Compound; Theory; Remark; Result
niobium (110)/zirconia (101) (tetragonal zirconia structure) interface; r2SCAN+rVV10; this method failed a lab check: a work of adhesion's change between two substrates; "reversible work per unit area to separate the interface into two free surfaces 2.12 J m⁻²; work of adhesion W_ad (at most 2γ_metal) 2.12 J m⁻²; wetting angle 98.3 deg"
tungsten disulfide/palladium diselenide heterobilayer; HSE06 with r2SCAN's spin-orbit shift; -; "calculated band gap of PdSe2 2.25 eV; calculated band gap of WS2 2.04 eV"
LaMg2 (111) [Fd-3m] on a sodium phosphide (0001) [P63/mmc] substrate; r2SCAN+rVV10; -; "closest atomic contact across the interface 2.86 Å; interface dipole (ID) 1.45 eV"
Pt2Si3 (10-10) [P63/mmc] on an aluminum (100) [Fm-3m] substrate; r2SCAN+rVV10; -; "work per unit area to separate the interface into two free surfaces 1.86 J m⁻²; closest atomic contact across the interface 2.45 Å; V_CPD 0.703 eV"
hafnium silicate (110) [I41/amd]/magnesium hydride (100) [P42/mnm] interface, lattice match 2; r2SCAN+rVV10 with HSE06 band edges; -; "valence band step from MgH2 to HfSiO4 -1.18 eV; conduction band step from MgH2 to HfSiO4 1.23 eV"
hafnium oxide (010) [Pbca]/zirconia (110) [Fm-3m] interface, lattice match 2; r2SCAN+rVV10 with HSE06 band edges; -; "valence band step from ZrO2 to HfO2 0.115 eV; conduction band step from ZrO2 to HfO2 1.13 eV"
zinc indium telluride (100) [I-4]/cuprous oxide (110) [Pn-3m] interface; r2SCAN+rVV10 with HSE06 band edges; -; "valence band step from Cu2O to ZnIn2Te4 0.562 eV; conduction band step from Cu2O to ZnIn2Te4 0.0565 eV"
cadmium telluride (110) [F-43m] on a titanium dioxide (110) [P42/mnm] substrate; r2SCAN+rVV10; -; "work per unit area to separate the interface into two free surfaces 0.591 J m⁻²; closest atomic contact across the interface 2.35 Å; interface dipole (ID) -0.185 eV"
a-HfO2 with a zinc overlayer; r2SCAN with HSE06 band edges; "a learned potential made the glass; doubtful"; Φ_Bp 4.00 eV
cadmium (0001) [P63/mmc] contact on thorium dioxide (111) [Fm-3m]; r2SCAN+rVV10 with HSE06 band edges; this method failed a lab check: a barrier's change between two metals on one substrate; "Φ_Bn 2.38 eV; Φ_Bp 3.65 eV"
Im-3m Nb(111) on P-3m1 SrZn2P2(0001); r2SCAN+rVV10 with HSE06 band edges; this method failed a lab check: a barrier's change between two metals on one substrate; "Φ_Bn 0.490 eV; Φ_Bp 0.956 eV"
amorphous SiO2/HfO2 with a dipole layer of W oxide; DFT-r2SCAN; a learned potential made the glass; "Δt (thickness added to the stack) 4.42 Å; energy per cation with respect to the bulk crystalline oxide 0.203 eV"
magnesium (0001) [P63/mmc] on a thulium oxyiodide (001) [P4/nmm] substrate; r2SCAN+rVV10; this method failed a lab check: work of separation; work per unit area to separate the interface into two free surfaces 0.195 J m⁻²
a-Al2O3 with an AlRu overlayer; DFT-r2SCAN; "a learned potential made the glass; this method failed a lab check: effective work function on HfO₂"; EWF 3.82 eV
a-HfO2 with an AlTa overlayer; DFT-r2SCAN; "a learned potential made the glass; this method failed a lab check: effective work function on HfO₂"; EWF 3.54 eV
strontium orthovanadate (01-12) [R-3m] on a barium zinc fluoride (110) [Cmc21] substrate; r2SCAN+rVV10; -; "work per unit area to separate the interface into two free surfaces 1.44 J m⁻²; closest atomic contact across the interface 1.96 Å; interface dipole (ID) 1.16 eV"